Calculated properties

We ran r²SCAN on BaAl11 (I41/amd) and found that its interband ε2 (3 eV) is 9.6 and its interband ε2 (5 eV) is 2.6.

We ran r²SCAN on Ti6In2CO (Fm-3m) and found that its interband ε2 (0.5 eV) is 60, its interband ε2 (0.75 eV) is 41, its interband ε2 (1 eV) is 26, its interband ε2 (1.25 eV) is 21, its interband ε2 (1.5 eV) is 19 and its interband ε2 (2 eV) is 23.

When Ni2ZrSi (Cmcm) is calculated with r²SCAN, the interband ε2 (3 eV) is 14 and the interband ε2 (5 eV) is 8.8.

We ran r²SCAN on Ba3Pt3Zn2 (Cmcm) and found that its interband ε2 (0.5 eV) is 35, its interband ε2 (0.75 eV) is 35, its interband ε2 (1 eV) is 28, its interband ε2 (1.25 eV) is 18, its interband ε2 (1.5 eV) is 15 and its interband ε2 (2 eV) is 12.